Within revTPSS, CaPdH6 (space group #166) is found to have a calculated band gap Eg of 1.38 eV.

Within r2SCAN+rVV10, MgSn2S3 (space group #71) (remark: doubtful: the gap is so narrow that the bands may be crossed or inverted) is found to have a calculated band gap Eg of 0.13 eV.

Within r²SCAN, K2CaIBr3 (space group #8) (+3% uniaxial strain along [010]) is found to have a unit-cell edge length a of 13.64 angstrom, a unit cell dimension b of 4.476 angstrom, a unit-cell edge length c of 9.296 angstrom, a crystal density of 3.234 g/cm^3, an average distance from each atom to its closest neighbor of 3.062 angstrom and a shortest bond length from I to its first coordination sphere of 3.104 angstrom.

Within PET-MAD-S 1.6+D3(BJ) (machine-learned potential), CdHg2Zn3S6 (space group #156) is found to have a C44 of 17.05 GPa, a ν_VRH of 0.359, a polycrystalline longitudinal sound velocity of 4.093 km/s, a vt (polycrystal) of 1.917 km/s and a θD from elastic constants of 228.7 K.

Al2B3P4Sb (space group #160) was studied in r²SCAN (remark: without LO-TO splitting), where its ω_max(Γ) equals 757 cm^-1.

Within optB88-vdW, TiPt (space group #63) is found to have a calculated band gap Eg of 0.00 eV.

Sc4Ag4AlIn3 (space group #44) was studied in HISS, where its cell volume per atom equals 20.5 Å^3/atom.

Within r2SCAN+rVV10, Pb3S2Se (space group #15) is found to have a calculated band gap Eg of 0.58 eV.